When a surface Ru atom (bonded to 9 Ru, and to 2 C of the adsorbate; 1.1 Å below the adsorbate-free surface's top heavy atom) beside intact adsorbed thiophene on Ru(0001), with a quarter layer of O in hcp hollows (2×2) (coverage 0.99 per nm²) is calculated with RPBE ΔSCF on r2SCAN+rVV10 geometries (remark: its lab check passed, but had no case like this; partly dissociated, with a bond stretched by over 18%; a bond of the surface opens), the binding energy of the Ru 3d5/2 photoemission line (zero at the Fermi level, calibrated using one measured line) is 279.90 eV and the binding energy offset of the ruthenium 3d5/2 photoemission peak from the substrate's own peak is -0.10 eV.